First-principles data

[r2SCAN] WTi₅C₄Si₂ (P3m1), Ge_Si center (next to 6 Ti), 1 in 8: substitution energy = -0.11 eV
[r2SCAN] Mg3CdZn4O8 (P3m1), neutral Zn-on-Mg antisite (site 2 of 3), 48-atom cell: calculated widest gap near the Fermi level = 1.045 eV, calculated gap between filled and empty levels = 1.045 eV
[LDA] LiH₂SeI (Pmma), Vac_I⁰ center, 40-atom cell: net spin moment of the cell = 1 μB, largest spin moment on one atom = 0.040 μB
[r2SCAN] Fe₃RhPd₂(100) slab (Cmmm), 3.8 Å film: net magnetic moment = 1.92 μB/atom
[optB86b-vdW+U] CdI2-type hafnium disulfide, Mn_Hf center, 1 in 9: net spin moment of the cell = 2.999 μB, largest spin moment on one atom = 3.567 μB
[PBEsol] Hf₂TlC MAX phase(101̄0) slab, 8.6 Å film: surface energy = 2.46 J/m2
[r2SCAN] Sr₂MgBi₂ (Cmc2₁): elastic Debye temperature = 181.2 K
[r2SCAN] PtAg₃Zn₄(110) slab (P4/mmm), 10.2 Å film: surface energy = 1.18 J/m2
[TM] Ni2AgCuIn2 (P3m1), (11-20) surface, 8.7 Å film: density of states within about 0.2 eV of the Fermi level = 0.598 states/eV per atom
[r2SCAN] YScPd₂, slab cut parallel to the (110) plane, about 7 Å thick, with Cu for the outermost Pd: density of states within about 0.2 eV of the Fermi level = 0.856 states/eV per atom
[LDA] AuGa(110) slab (Pnma), 9.3 Å film (remark: doubtful: it includes the strain energy of another functional's geometry): surface energy = 1.15 J/m2
[BEEF-vdW] Co₅InAl₄(110) slab (P4/mmm), 4.0 Å film: density of states within about 0.2 eV of the Fermi level = 1.269 states/eV per atom, spin polarisation near the Fermi level = -57.82 %, largest spin moment on one atom = 1.347 μB
[r²SCAN+rVV10] sodium manganese trichloride(0001) slab (R3̄), 12.3 Å film (remark: doubtful: the result may have an error that comes from the set-up or the analysis): largest spin moment on one atom = 4.549 μB
[PBEsol] tin disulfide (Fd3̄m), Fe_Sn center, 25% Fe: net spin moment of the cell = 2 μB, largest spin moment on one atom = 1.653 μB
[rev-vdW-DF2] 2H-vanadium disulfide: density of states within about 0.4 eV of the Fermi level = 0.544 states/eV per atom, spin polarisation near the Fermi level = -17.01 %, largest spin moment on one atom = 0.684 μB
[r²SCAN+SOC] Zr₆NbRh₅ (Immm): density of states within about 0.4 eV of the Fermi level = 0.725 states/eV per atom